MgCd3SeTe2S [Pm] by GLLB-SC => mh* (harmonic average over directions) 0.336 m0
GaSi2HS [P3m1, No. 156] by TASK (remark: doubtful) => mh* (harmonic average over directions) 0.286 m0
GaAlS3 [Cmc21] by LDA => mh* (harmonic average over directions) 0.751 m0
K2TaSCl5 [I4mm] by rev-vdW-DF2 (remark: doubtful) => mh* (harmonic average over directions) 1.434 m0
ZnZrO3 [R-3, No. 148] by vdW-DF-cx (remark: doubtful) => mh* (harmonic average over directions) 1.659 m0
AlB3P3As [Pm] by r2SCAN+rVV10 => mh* (harmonic average over directions) 0.354 m0
Mg6ZnS2Se5 [R3m, No. 160] by r²SCAN => mh* (harmonic average over directions) 0.549 m0
Sn3S2Se4 [P3m1, No. 156] by r2SCAN+D3(BJ) => mh* (harmonic average over directions) 0.604 m0
CsNaK2I4 [P2/m, No. 10] by MS-PBEl => mh* (harmonic average over directions) 1.393 m0
InAl4AsPSb3 [Cm] by LDA (remark: doubtful) => mh* (harmonic average over directions) 0.190 m0
Li4SrSb2 [R-3m, No. 166] by LDA => mh* (harmonic average over directions) 0.287 m0
Mg5ZnS2Te4 [P3m1] by AM05 => mh* (harmonic average over directions) 0.510 m0
As2OS2 [P4/nmm, No. 129] by rVV10 (remark: doubtful: the gap is so narrow that the bands may be inverted) => mh* (harmonic average over directions) 0.082 m0
In2Al2SbAs3 [Cm, No. 8] by PBEsol (remark: doubtful: the gap is so narrow that the bands may be inverted) => mh* (harmonic average over directions) 0.086 m0
NaTaF6 [Fm-3m, No. 225] by PBEsol (remark: doubtful) => mh* (harmonic average over directions) 5.620 m0
CaSnP2O8 [C2/m, No. 12] by PBEsol (remark: doubtful) => mh* (harmonic average over directions) 1.886 m0
RbAgAu2Se2 [C2/m, No. 12] by LDA => mh* (harmonic average over directions) 0.342 m0
Mg2Cd3SeTe4 [R3m, No. 160] by PBEsol => mh* (harmonic average over directions) 0.246 m0, polycrystalline shear modulus in the Voigt-Reuss-Hill approximation 13.22 GPa, Young's modulus (Voigt–Reuss–Hill average) 35.77 GPa, single-crystal elastic constant C11 62.15 GPa, single-crystal elastic constant C12 31.68 GPa
PdO2 [R-3m] by r2SCAN+D3(BJ) (remark: doubtful) => mh* (harmonic average over directions) 3.369 m0
Cu2CdSiSe4 [I-42m, No. 121] by LDA => mh* (harmonic average over directions) 0.150 m0, polycrystalline shear modulus in the Voigt-Reuss-Hill approximation 27.76 GPa, Young's modulus (Voigt–Reuss–Hill average) 74.15 GPa, single-crystal elastic constant C11 99.92 GPa, single-crystal elastic constant C12 66.08 GPa
Pb4HgS2Se3 [R3m] by PBEsol => mh* (harmonic average over directions) 0.579 m0
Hf2PtSSe5 [P3m1] by r²SCAN => mh* (harmonic average over directions) 0.988 m0
InGa2Al3Se3S3 [P31m, No. 157] by rVV10 => mh* (harmonic average over directions) 0.380 m0, polycrystalline shear modulus in the Voigt-Reuss-Hill approximation 16.52 GPa, Young's modulus (Voigt–Reuss–Hill average) 42.27 GPa, Γ-point frequency of the computational cell's topmost phonon branch 393.8 1/cm, ΔE_mix vs. P3m1 GaAlSeS and P3m1 InAlSeS 2.093 meV atom⁻¹, Poisson's ratio (Hill) 0.279
RbAgZnS2 [C2/c, No. 15] by r2SCAN+D4+SOC => mh* (harmonic average over directions) 0.449 m0
BeZnGe2As4 [I-4, No. 82] by PBEsol => mh* (harmonic average over directions) 0.124 m0, polycrystalline shear modulus in the Voigt-Reuss-Hill approximation 46.18 GPa, Young's modulus (Voigt–Reuss–Hill average) 114.1 GPa, single-crystal elastic constant C11 114.4 GPa, single-crystal elastic constant C12 50.70 GPa
K2Cd2SSe2 [C2/m, No. 12] by r²SCAN (remark: doubtful) => mh* (harmonic average over directions) 0.743 m0
AcAg2BS4 [I222] by r²SCAN => mh* (harmonic average over directions) 0.463 m0
CsNbI6 [R-3m, No. 166] by SCAN+rVV10 => mh* (harmonic average over directions) 1.384 m0
Sc2Hf2O7 [Fd-3m] by r²SCAN (remark: doubtful) => mh* (harmonic average over directions) 0.796 m0
CaTa2O6 [C2/m] by PBEsol+U (remark: doubtful) => mh* (harmonic average over directions) 1.371 m0
Ag2AlGaSe2Te2 [C2, No. 5] by r²SCAN => mh* (harmonic average over directions) 0.358 m0
CsNaS [P6_3/mmc, No. 194] by PBEsol (remark: doubtful) => mh* (harmonic average over directions) 0.730 m0